[MACE-MPA-0 (machine-learned potential)] Y-In compound Y2In (#194), (11-20) slab, 5.3 Å thick film: specific surface energy = 0.8 J/m2
[DFT (PBE)] CrMoCN (11-20) (#187), 4.2 Å thick film (remark: doubtful: it includes the strain energy of another functional's geometry): specific surface energy = 3.0 J/m2
[DFT (PBE)] Fe3Pd (Cmmm), (010) surface, 8.4 Å film: specific surface energy = 1.7 J/m2
[MACE-MPA-0 (machine-learned potential)] Zr2Ni (I4/mcm), (101) surface, 10.0 Å film: specific surface energy = 1.7 J/m2
[SevenNet-0 (machine-learned potential)] Mg5ZnO6 (magnesium zinc oxide) (#65), (010) slab, 19.0 Å thick film: specific surface energy = 0.8 J/m2
[PET-OMAD-S (machine-learned potential)] GaP (R-3m), (11-20) surface, 7.8 Å film: specific surface energy = 0.9 J/m2 [experiment: GaP (F-43m): surface energy = 2.6 J/m² (single crystal, (100) face, indentation bend fracture)]
[PET-OMat-S (machine-learned potential)] ordered Sn0.5Ge1.5Pb (100) (#119), 6.7 Å thick film: specific surface energy = 0.5 J/m2
[DFT (PBEsol)] wurtzite AlN (P63mc), (10-10) surface, 8.1 Å film: specific surface energy = 2.3 J/m2
[PBEsol+D3(BJ)] CuPt-ordered In0.5Ga0.5P (11-20) (#160), 4.1 Å thick film (remark: doubtful: it includes the strain energy of another functional's geometry): specific surface energy = 0.8 J/m2
[DFT (PBEsol)] rutile stannic oxide (110), 13.5 Å thick film: specific surface energy = 1.2 J/m2
[DFT (PBE)] ZrNiSi2 (zirconium nickel silicide) (#31), (100) slab, 3.8 Å thick film (remark: doubtful: it includes the strain energy of another functional's geometry): specific surface energy = 1.4 J/m2
[DFT (LDA)] HfTaC2 (hafnium tantalum carbide) (#123), (110) slab, 4.5 Å thick film: specific surface energy = 2.3 J/m2
[PET-OMat-S (machine-learned potential)] B1 gadolinium mononitride (110), 8.7 Å thick film: specific surface energy = 1.8 J/m2
[RPBE] ordered Sc0.8Al0.2N (010) (#71), 8.9 Å thick film (remark: doubtful: it includes the strain energy of another functional's geometry): specific surface energy = 1.0 J/m2
[revPBE] hcp elemental silver (10-10), 4.9 Å thick film (remark: doubtful: it includes the strain energy of another functional's geometry): specific surface energy = 0.6 J/m2 [experiment: Ag (Fm-3m): mean surface energy = 1.086 J/m²]
[SevenNet-l3i5+D3(BJ) (machine-learned potential)] ordered InP0.5As0.5 (11-20) (#160), 6.4 Å thick film: specific surface energy = 0.7 J/m2